With r²SCAN+rVV10 with HSE06 band edges, we obtain for a film of HfS2(0001) on KAs(010) a valence offset (film less substrate) of -1.37 eV and a conduction offset (film less substrate) of -0.87 eV.
With r²SCAN+rVV10 with dielectric-dependent hybrid r²SCAN band edges, we obtain for a film of CdTe(110) on HgCdTe2(112) [zincblende (110)], fit 3 (remark: not checked against measurements) a valence offset (film less substrate) of -0.33 eV and a conduction offset (film less substrate) of 0.79 eV.
With r²SCAN+rVV10 with HSE06 band edges, we obtain for a film of YNiSb(100) on LaSF(001) a valence offset (film less substrate) of 2.48 eV and a conduction offset (film less substrate) of 0.53 eV.
With r²SCAN+rVV10, we obtain for a film of AlP(110) on ZnSiAs2(110), fit 2 (remark: this method missed its lab check) a valence offset (film less substrate) of -0.88 eV and a conduction offset (film less substrate) of -0.33 eV.